DD-PBE0 on HSE06 geometries run on rutile SnO2 (P42/mnm), C on O's site, charge +3, spin 1/2, about C1 symmetry, nucleus: Sn with 6 O at 1.98 to 2.29 Å, 3.16 Å from the atom with the most spin (remark: this charge is never the stable one; a lower, rearranged state exists; the isotropic part lacks core polarization) finished: a_iso(¹¹⁹Sn) = -108 MHz, A_dip(¹¹⁹Sn) (A∥ = A_iso + 2A_dip) = -6.77 MHz